Formula  Space group  Case  Method  Result
Ti6Rh7Al16  Fm-3m  neutral Al vacancy (9-fold site), 29-atom cell  TM  DOS within ~0.4 eV of E_F 0.663 states/eV per atom
BaLaZn4  P6/mmm  -  r²SCAN  a 4.720 Å; lattice parameter c 7.907 Å
V3Cr3Ge2  R32  (10-10) surface, 7.5 Å film  GGA-PBEsol  E_surf 2.90 J/m2
CaRh2O6  P-31m  neutral rhodium vacancy (V(Rh)), 27-atom supercell  OFR2  DOS within ~0.4 eV of E_F 0.674 states/eV per atom; spin polarization near E_F 7.47 %; net spin magnetization integrated over the cell 7.74 Bohr magnetons; maximum local spin moment 0.919 Bohr magnetons